SCAN0 predicts that diyttrium triselenide (C2/m, #12) ((001) biaxial strain, ε = +1.5%) has a theoretical Eg of 3.0 eV.

LDA (VWN) gives gallium monoarsenide (P4_2/mnm, #136) a theoretical Eg of 0.2 eV. Measurements on GaAs (phase not stated) find a band gap of 1.43 eV (near room temperature).

MACE-MPA-0+D3(BJ) (machine-learned potential) gives BaSrTe2O6 (R-3) an average volume per atom of 20 Å³/atom.

MACE-MPA-0 (machine-learned potential) gives Ir2CuZn (P4mm) an isotropic shear modulus μ (Hill approximation) of 96.09 GPa, a Young's modulus E in the Hill approximation of 250.4 GPa, an elastic constant C11 of 421.2 GPa, an elastic constant C12 of 119.7 GPa, an elastic constant C13 of 169.2 GPa and an elastic constant C33 of 221.2 GPa.

r2SCAN meta-GGA predicts that AuBa2Si (R3m, #160) (remark: doubtful: two programs disagree under PBEsol) has a ρ0λ averaged over transport directions of 32.48 10⁻¹⁶ Ω m² and a bulk resistivity × MFP, basal plane of 24.43 10⁻¹⁶ Ω m².

MS2 predicts that CSi7 (Amm2, #38) has a DOS within ~0.2 eV of EF of 0.043 states/eV per atom.

PET-OMAD-S (machine-learned potential) gives Hf3InN4 (Pm-3m) an isotropic shear modulus μ (Hill approximation) of 129.2 GPa, a Young's modulus E in the Hill approximation of 326.3 GPa, a highest phonon frequency at q = 0 for the cell used in the calculation of 494.4 cm^-1, an energy of mixing ΔE_mix (reference states: HfN and InN, both in space group Fm-3m) of 122.1 meV atom⁻¹, a Poisson's ratio νH in the Hill approximation of 0.263 and an aggregate compressional wave velocity VP of 5.677 km/s.

DFT-LDA gives Ca2HgF6 (Immm) (+2.4% biaxial strain in the (001) plane, other dimensions held) an E_strain of 10.77 meV atom⁻¹ and a mean in-plane stress (negative in compression) of 5.227 GPa.